LuCuS<sub>2</sub> [#62] was studied in r2SCAN meta-GGA, where its magnitude of C<sub>Q</sub>(Cu) equals 17.2 MHz and its highest nuclear quadrupole resonance frequency of copper equals 8.66 MHz. CsRb<sub>2</sub>Tl<sub>3</sub>F<sub>6</sub> [#12] was studied in r2SCAN meta-GGA, where its magnitude of C<sub>Q</sub>(Rb) equals 10.4 MHz and its highest nuclear quadrupole resonance frequency of rubidium equals 5.19 MHz. Within r2SCAN+U, CrSbPoO<sub>6</sub> [#163] is found to have a magnitude of C<sub>Q</sub>(Sb) of 53.4 MHz, a highest nuclear quadrupole resonance frequency of antimony of 16.0 MHz, a V<sub>zz</sub>(Po) of -12.5 ×10²¹ V/m², a Po quadrupolar asymmetry parameter η<sub>Q</sub> of 0.01, a V<sub>zz</sub>(O) of -9.38 ×10²¹ V/m² and an O quadrupolar asymmetry parameter η<sub>Q</sub> of 0.71. hexagonal BaHfSi3O9 [P-6c2] was studied in r2SCAN meta-GGA, where its magnitude of C<sub>Q</sub>(Hf) equals 3.62 MHz, its highest nuclear quadrupole resonance frequency of hafnium equals 0.776 MHz, its V<sub>zz</sub>(Si) equals 2.64 ×10²¹ V/m² and its Si quadrupolar asymmetry parameter η<sub>Q</sub> equals 0.55. Within r2SCAN+U, PbFeMo<sub>2</sub>O<sub>8</sub> [#12] is found to have a magnitude of C<sub>Q</sub>(Mo) of 3.16 MHz and a highest nuclear quadrupole resonance frequency of molybdenum of 0.948 MHz. Y<sub>2</sub>NiCoO<sub>6</sub> [#148] was studied in r2SCAN+U, where its magnitude of C<sub>Q</sub>(O) equals 5.65 MHz and its highest nuclear quadrupole resonance frequency of oxygen equals 1.67 MHz. Within r2SCAN+U, β-chromium oxyhydroxide [#31] is found to have a magnitude of C<sub>Q</sub>(H) of 0.125 MHz and a highest nuclear quadrupole resonance frequency of hydrogen of 0.097 MHz. Within r2SCAN+rVV10, RbCdSbBr6 [P312] is found to have a magnitude of C<sub>Q</sub>(Br) of 149 MHz and a highest nuclear quadrupole resonance frequency of bromine of 83.0 MHz. Within r2SCAN meta-GGA, CuGa<sub>2</sub>AsSe<sub>2</sub> [#36] is found to have a magnitude of C<sub>Q</sub>(Ga) of 34.7 MHz, a highest nuclear quadrupole resonance frequency of gallium of 17.4 MHz, a V<sub>zz</sub>(As) of -19.4 ×10²¹ V/m², an As quadrupolar asymmetry parameter η<sub>Q</sub> of 0.38, a magnitude of C<sub>Q</sub>(As) of 146 MHz and a highest nuclear quadrupole resonance frequency of arsenic of 74.6 MHz. Within r2SCAN meta-GGA, ordered Zr<sub>0.5</sub>Ti<sub>0.5</sub>Cu [#123] is found to have a magnitude of C<sub>Q</sub>(Ti) of 10.0 MHz, a highest nuclear quadrupole resonance frequency of titanium of 2.15 MHz, a V<sub>zz</sub>(Cu) of -1.66 ×10²¹ V/m², a Cu quadrupolar asymmetry parameter η<sub>Q</sub> of 0.00, a magnitude of C<sub>Q</sub>(Cu) of 8.84 MHz and a highest nuclear quadrupole resonance frequency of copper of 4.42 MHz. Sc<sub>5</sub>Al<sub>2</sub>As [#140] was studied in r2SCAN meta-GGA, where its magnitude of C<sub>Q</sub>(As) equals 60.2 MHz and its highest nuclear quadrupole resonance frequency of arsenic equals 30.1 MHz. Within r2SCAN+rVV10, NaSr<sub>2</sub>LaSe<sub>4</sub> [#10] is found to have a magnitude of C<sub>Q</sub>(La) of 29.9 MHz and a highest nuclear quadrupole resonance frequency of lanthanum of 6.34 MHz. KAu2O4 [I41/a] was studied in r2SCAN meta-GGA, where its magnitude of C<sub>Q</sub>(O) equals 6.89 MHz and its highest nuclear quadrupole resonance frequency of oxygen equals 1.95 MHz. MgTi<sub>2</sub>Ir<sub>3</sub> [#123] was studied in r2SCAN meta-GGA, where its magnitude of C<sub>Q</sub>(Ti) equals 2.73 MHz and its highest nuclear quadrupole resonance frequency of titanium equals 0.585 MHz. Within r2SCAN meta-GGA, MnCo<sub>3</sub>Si<sub>4</sub> [#146] is found to have a magnitude of C<sub>Q</sub>(Co) of 46.3 MHz and a highest nuclear quadrupole resonance frequency of cobalt of 9.88 MHz. Within r2SCAN meta-GGA, TaPd5Zn [P4/mmm] is found to have a magnitude of C<sub>Q</sub>(Zn) of 4.29 MHz and a highest nuclear quadrupole resonance frequency of zinc of 1.29 MHz. Within r2SCAN meta-GGA, LaMgGaGe2 [P3m1] is found to have a magnitude of C<sub>Q</sub>(Mg) of 1.58 MHz, a highest nuclear quadrupole resonance frequency of magnesium of 0.473 MHz, a V<sub>zz</sub>(Ga) of -2.62 ×10²¹ V/m², a Ga quadrupolar asymmetry parameter η<sub>Q</sub> of 0.00, a magnitude of C<sub>Q</sub>(Ga) of 10.8 MHz and a highest nuclear quadrupole resonance frequency of gallium of 5.42 MHz. orthorhombic BaTh2NpN5 [Immm] was studied in r2SCAN meta-GGA, where its magnitude of C<sub>Q</sub>(Th) equals 1404 MHz and its highest nuclear quadrupole resonance frequency of thorium equals 373 MHz. Within r2SCAN+rVV10, RbAuCl2 [R-3m] is found to have a magnitude of C<sub>Q</sub>(Cl) of 33.7 MHz and a highest nuclear quadrupole resonance frequency of chlorine of 16.8 MHz. Within r2SCAN meta-GGA, Ti2Ni2Ga [P42/mnm] is found to have a magnitude of C<sub>Q</sub>(Ga) of 29.6 MHz and a highest nuclear quadrupole resonance frequency of gallium of 14.8 MHz. monoclinic Sr2CrRuO6 [C2/m] was studied in r2SCAN+U, where its magnitude of C<sub>Q</sub>(Cr) equals 0.762 MHz, its highest nuclear quadrupole resonance frequency of chromium equals 0.414 MHz, its V<sub>zz</sub>(Ru) equals -0.22 ×10²¹ V/m², its Ru quadrupolar asymmetry parameter η<sub>Q</sub> equals 0.62, its magnitude of C<sub>Q</sub>(Ru) equals 2.44 MHz and its highest nuclear quadrupole resonance frequency of ruthenium equals 0.687 MHz. Within r2SCAN+rVV10, BaInAsO [#26] is found to have a magnitude of C<sub>Q</sub>(In) of 212 MHz, a highest nuclear quadrupole resonance frequency of indium of 33.4 MHz, a V<sub>zz</sub>(As) of -20.6 ×10²¹ V/m², an As quadrupolar asymmetry parameter η<sub>Q</sub> of 0.67, a magnitude of C<sub>Q</sub>(As) of 155 MHz and a highest nuclear quadrupole resonance frequency of arsenic of 83.0 MHz. Zr2V2C3 [C2/m] was studied in r2SCAN meta-GGA, where its magnitude of C<sub>Q</sub>(V) equals 6.08 MHz and its highest nuclear quadrupole resonance frequency of vanadium equals 1.28 MHz. SrRh<sub>6</sub>Ge<sub>3</sub>Si [#187] was studied in r2SCAN meta-GGA, where its magnitude of C<sub>Q</sub>(Ge) equals 38.4 MHz, its highest nuclear quadrupole resonance frequency of germanium equals 6.36 MHz, its V<sub>zz</sub>(Si) equals 0.76 ×10²¹ V/m² and its Si quadrupolar asymmetry parameter η<sub>Q</sub> equals 0.00.